Calculated properties

PBE gives the (010) surface of VCoCu (Imm2, orthorhombic) (10.5 Å thick film) a N(E$_{F}$) of 1.095 states/eV per atom.

PBEsol gives the (10-10) surface of NiZnGa2 (P-3m1) (16.7 Å film) a N(E$_{F}$) of 0.467 states/eV per atom.

PBE gives delta-WN (P-6m2, hexagonal) a N(E$_{F}$) of 0.512 states/eV per atom and a mean Fermi velocity ⟨v$_{F}$⟩ of 7.033 10⁵ m/s.

PBEsol gives the (11-20) surface of TaNbN$_{2}$ (P-6m2, hexagonal) (7.4 Å thick film) (remark: doubtful) a N(E$_{F}$) of 0.370 states/eV per atom.

PBE predicts that the (010) surface of WCu (Cmme, orthorhombic) (8.2 Å thick film) (remark: doubtful) has a N(E$_{F}$) of 0.683 states/eV per atom.

WC predicts that the (100) surface of γ-TiCu (P4/nmm) (7.7 Å film) has a N(E$_{F}$) of 0.970 states/eV per atom.

PBEsol gives CdIn$_{3}$ (P6$_{3}$/mmc, hexagonal) (remark: doubtful) a N(E$_{F}$) of 0.429 states/eV per atom.

PBE predicts that LuZrAu$_{4}$ (C2/m, monoclinic) has a N(E$_{F}$) of 0.246 states/eV per atom.

PBEsol predicts that an atomically thin sheet of 1T-TiSSe (P3m1, trigonal) (3-layer-thick film) has a N(E$_{F}$) of 0.232 states/eV per atom.

PBE gives the (11-20) surface of δ1-MoN (4.3 Å thick film) (remark: doubtful) a N(E$_{F}$) of 0.904 states/eV per atom.

PBE+D3(BJ) predicts that an atomically thin sheet of TiSnS$_{2}$Se$_{2}$ (Cm, monoclinic) (3-layer-thick film) has a N(E$_{F}$) of 0.203 states/eV per atom.

revPBE predicts that a thin film exposing the (111) face of Co (thickness of about 10 Å, with substitution of the outermost Co by Pt) has a N(E$_{F}$) of 0.830 states/eV per atom, a spin polarisation in the vicinity of the Fermi level of -63.08 % and a maximum local spin moment of 1.813 μB.

PBEsol gives LuS (P6$_{3}$/mmc, hexagonal) a N(E$_{F}$) of 0.631 states/eV per atom and a mean Fermi velocity ⟨v$_{F}$⟩ of 4.520 10⁵ m/s.

PBEsol predicts that the (010) surface of FeB-type TiSi (Pnma) (5.4 Å film) has a N(E$_{F}$) of 0.541 states/eV per atom.

PBEsol gives AgSe (C2/c, monoclinic) a N(E$_{F}$) of 0.422 states/eV per atom and a mean Fermi velocity ⟨v$_{F}$⟩ of 6.325 10⁵ m/s.

WC gives the (11-20) surface of YAl$_{2}$Si$_{2}$ (P-3m1, trigonal) (4.2 Å thick film) (remark: doubtful) a N(E$_{F}$) of 0.410 states/eV per atom.